Calculations on Se-site P in ScSbSeTe₂ (R3m, rhombohedral) (doped with 25% phosphorus) with PBE+D3(BJ) yield a cell parameter a of 4.045 Å, a unit-cell edge length c of 28.89 Å, an avg. dopant–NN distance (3 neighbors) of 2.569 Å and a change in cell volume per atom of -2.994 %.
Calculations on a sheet of beta-gallium(II) sulfide (1L) with PBE+D4 yield an EA of 3.80 eV.
Calculations on a neutral Fe-on-Co antisite (14-fold site) in Fe2Co3 (I4/mmm) (25-atom cell) with PBE yield a mean outward relaxation of the nearest neighbours around the defect of 0.001 Å and a largest host-atom relaxation distance of 0.019 Å.
With MACE-MPA-0+D3(BJ) (machine-learned potential), we obtain for magnesium cadmium zinc oxide (Mg₂CdZnO₄) (P3m1, trigonal) a G_VRH of 33.85 GPa, a Hill-averaged Young's modulus of 92.43 GPa, an elastic tensor component C11 of 160.2 GPa, an elastic tensor component C12 of 90.56 GPa, an elastic tensor component C13 of 86.20 GPa and an elastic tensor component C33 of 185.7 GPa.
With r²SCAN, we obtain for a neutral Ge self-interstitial in phenacite-type germanium nitride (42-site supercell, μ_N at the N-rich limit) (remark: doubtful) a ΔE_f of 5.61 eV.
Calculations on Ga₃AlP₂As₂ (Cm, monoclinic) with MS2 (remark: doubtful: it includes the strain energy of another functional's geometry) yield a ΔE_f of -0.45 eV per atom.
With PBE+D3(BJ), we obtain for In₄Ga₄S₃Se₅ (Pm, monoclinic) a volume of 25.9 A^3/atom.
With PBE, we obtain for thallium titanium fluoride (Tl₂TiF₆) (P3̄m1, trigonal) a calculated band-gap energy of 3.79 eV.